Formula; Space group; Method; Refractive index at 589 nm (along b); Refractive index at 589 nm (at 19° from c); Refractive index at 589 nm (at 35° from a)
Ba1 Ge7 O24 Tm6; P21/m, No. 11; r2SCAN shifted to the HSE06 gap; 1.78; 1.79; 1.80